Sn3SiGe4 (P3m1), neutral Ge vacancy (site 3 of 4), 32-atom cell by DFT-r2SCAN -> DOS within ~0.4 eV of EF 0.192 states/eV per atom
MoNbS3Se (P3m1, no. 156) by optB88-vdW (remark: doubtful) -> DOS within ~0.4 eV of EF 0.376 states/eV per atom
C2N3Ti5 (C2/m, no. 12), point defect B_{N} (site 1 of 2), B doping level: 11.1% by DFT (LDA) -> DOS within ~0.4 eV of EF 0.314 states/eV per atom
WMoAl10 (P312), Cd substituting for Al (site 2 of 5), 1 in 30 by DFT-PBEsol -> DOS within ~0.4 eV of EF 0.222 states/eV per atom
ordered In0.25Ga0.75P0.25Sb0.75 (Pm, no. 6) by SCAN -> DOS within ~0.4 eV of EF 0.063 states/eV per atom
titanium tungsten silicide (TiWSi4) (F222, no. 22), point defect Hf_{Ti}, 1 in every 6 substituted by DFT-PBEsol -> DOS within ~0.4 eV of EF 0.342 states/eV per atom
PtPd2NiSi4 (P4mm), Sb substituting for Si (next to 4 Ni, 1 Pd, 1 Pt and 4 Si), under -2.4% of biaxial strain in the (001) plane, 6.25% Sb by DFT-PBEsol -> DOS within ~0.4 eV of EF 0.314 states/eV per atom
4H-silver (P63/mmc, no. 194), point defect V_{Ag}^0 (site 1 of 2), 36-atom supercell by SCC-DFTB (tight binding) -> DOS within ~0.4 eV of EF 0.347 states/eV per atom
ordered ZrMo0.5W0.5Te8 (I422, no. 97) by DFT-PBE -> DOS within ~0.4 eV of EF 0.330 states/eV per atom
CHf5N4 (R-3m, no. 166) by DFT (LDA) -> DOS within ~0.4 eV of EF 0.257 states/eV per atom
Ge2PbSi (Pmn21, no. 31), point defect Pb_{Si}^0, 32-atom supercell by DFT-PBE -> DOS within ~0.4 eV of EF 0.141 states/eV per atom
fluorite-type Al2Cu (Fm-3m) by SCAN -> DOS within ~0.4 eV of EF 0.263 states/eV per atom
InLiOTe (Pmm2, no. 25), point defect Ga_{In}, 1 in every 8 substituted by DFT-PBE -> DOS within ~0.4 eV of EF 0.204 states/eV per atom
Ba2FeNbO6 (barium iron niobate) (P4/mmm, no. 123) by DFT-PBEsol -> DOS within ~0.4 eV of EF 0.225 states/eV per atom, spin polarization near EF -37.57 %, highest spin moment of any atom 3.317 μB
hafnium tantalum niobium carbide (HfTaNbC3) (P3m1, no. 156) by r²SCAN+rVV10 -> DOS within ~0.4 eV of EF 0.273 states/eV per atom
tungsten titanium oxide (WTiO4) (Imm2, no. 44) by optB88-vdW -> DOS within ~0.4 eV of EF 0.291 states/eV per atom